Simulation summary

Calculations on an O atom (bonded to 1 Ga and 2 Zn; 3.01 Å from the defect) at interstitial H (charge -1; as a hydroxyl; nearest metals Zn at 2.4 Å, Zn at 2.5 Å, Zn at 2.6 Å, Zn at 2.6 Å and Ga at 3.2 Å) in a-Ga-Zn-O (cation ratio Ga:Zn = 1:2) with HSE06 on r²SCAN geometries (remark: such values missed their lab check; a learned potential made the glass; metals trap two of the electrons, and in HSE06 such forms are almost never as stable as charge +1; includes a lasting rearrangement of the glass) yield a quadrupole coupling C_Q of ¹⁷O of 4.53 MHz.
Calculations on the recoil ejection of HfCl from the surface of reconstructed clean monoclinic HfO2(001) after O → 2 Cl replacement at a density of 2.8 per nm² (outward normal recoil direction for the entire HfCl unit, held by 3 Hf-O and 1 Hf-Cl bonds to the surface, Hf 2.27 Å below the uppermost atom, 1.06 nm² slab at 0 K) with r²SCAN molecular dynamics (remark: not checked against measurements; may be off, as the trajectory didn't conserve energy well; a weaker kick sends it skimming sideways, and might free it in the end; the threshold for a recoil of one of its atoms alone could be quite different) yield a threshold recoil energy (at which the Hf leaves as HfCl2O) of 11.6 eV.
With r2SCAN, we obtain for an O atom (bonded to 3 In and 1 Zn; 3.30 Å from the defect) at interstitial H (charge -1; as a hydroxyl; nearest metals Zn at 2.4 Å, In at 2.7 Å, In at 3.1 Å, Ga at 3.1 Å and Ga at 3.2 Å) in amorphous phase of In-Ga-Zn-O with 4:1:1 cation stoichiometry (remark: not checked against measurements; a learned potential made the glass; it may ionize in a larger cell; metals trap two of the electrons, and in HSE06 such forms are almost never as stable as charge +1; includes a lasting rearrangement of the glass; without the cell's charged background, about 0.2 eV higher per unit of positive charge; with the core hole its sign may differ) an initial-state O 1s binding-energy shift (relative to its element's mean in the defect-free film) of 0.50 eV and an initial-state O 1s binding-energy shift (relative to the same atom without the defect) of -0.03 eV.
With r²SCAN+rVV10, we obtain for the band of the antisymmetric C-H stretch of CH3 bonded to N (the 3rd highest in wavenumber of 3 such; 3 modes per cell) at the reacting site after the step Hf(NMe2)4 → Hf(NMe2)3* + NMe2* on pristine Ir(111) (supercell cross-section 1.0 nm²) (remark: not checked against measurements; the product may have lower forms) an infrared intensity (per cell, field normal to the surface) of 16 km/mol.
Calculations on rhenium substituting for germanium (ReGe) in cristobalite-like germanium diselenide (space group I-42d) with r²SCAN+rVV10 (remark: this charge state isn't settled) yield a distance from the Re atom to its nearest neighbour, Se (charge +2) of 2.32 Å, a displacement of the Re atom from the lattice site (charge +2) of 0.01 Å, a distance from the Re atom to its nearest neighbour, Se (charge +1) of 2.32 Å, a displacement of the Re atom from the lattice site (charge +1) of 0.01 Å, a distance from the Re atom to its nearest neighbour, Se (charge 0) of 2.35 Å and a displacement of the Re atom from the lattice site (charge 0) of 0.01 Å.
With r²SCAN+rVV10 + transition-state theory with a kT/h prefactor, we obtain for an O_3≡Si• defect near the SiO2/Si(001) interface (model 4) (3.3 Å into the amorphous SiO2 from interface 1, total charge 0, reaction: Si• + HF → Si-F + H) (remark: one path at one site in one model; the released atom ends up bonded, not free; the reactants have a lower arrangement; not checked against measurements) a log10 of the zero-point-corrected forward rate per second (at 125 °C) of 6.6 and a log10 of the zero-point-corrected forward rate per second (at 400 °C) of 9.4.
Calculations on O_i near the o-Hf0.5Zr0.5O2(100)/a-Al2O3 interface (4.7 Å into the orthorhombic Hf0.5Zr0.5O2 from interface 2, bonded to 1 Hf + 2 Zr at charge 0, bonded to 2 Hf + 2 Zr at charge -2) with HSE06 (remark: one site in one model; the defect moves or rebonds away from this site; its depth differs with its charge; this method missed its lab check) yield an effective correlation energy U (charge -1) of -1.06 eV.
Calculations on Ta-site Au in amorphous Ta4N (site average) with RPBE on r²SCAN geometries (remark: not checked against measurements; a learned potential made the glass; sites were chosen for an easy hop of the host's atom) yield a barrier to hop into a neighbouring Ta vacancy of 0.83 eV.
With optB88-vdW//rev-vdW-DF2, we obtain for the reaction (Cp)* → CHCHCHCHCH* on Rh(100) (remark: not checked against measurements) a reaction energy (each species adsorbed separately) of 0.61 eV.
With r2SCAN, we obtain for Os migration by the vacancy mechanism in RuSi (space group Pm-3m) (on Ru's site, paired with a vacancy of Ru) (remark: this method missed its lab check; sensitive to the numerical settings) an activation energy of diffusion at a fixed vacancy concentration of 4.74 eV.
With HSE06, we obtain for a near-interface Si vacancy in SiO2/Si0.75Ge0.25(110) with the Si0.75Ge0.25 strained to match Si (0.8 Å inside Si0.75Ge0.25 measured from interface 1, 1 O + 3 Si first neighbours, Fermi energy at the top of the Si0.75Ge0.25 valence band, μ_Si referenced to Si) (remark: one site in one model; includes a wider rearrangement of the stack; a charge may be bound only by the small cell; not checked against measurements) a formation energy (charge 0) of 2.23 eV.
Calculations on an In atom (bonded to 5 O; 2.79 Å from the defect) at an O vacancy with one H 2.7 Å away (charge -1; as H on metal; the missing O was bonded to 3 In; the metals nearest to the vacant site are Ga at 1.6 Å, In at 2.1 Å, In at 2.1 Å, In at 2.2 Å and In at 3.9 Å) in amorphous phase of In-Ga-Zn-O with 10:1:1 cation stoichiometry with LAK on r²SCAN geometries (remark: such values missed their lab check, which had only other elements; a learned potential made the glass; it may ionize in a larger cell; metals trap two of the electrons, and in HSE06 such forms are almost never as stable as charge +1) yield a quadrupole coupling C_Q of ¹¹⁵In of -173 MHz.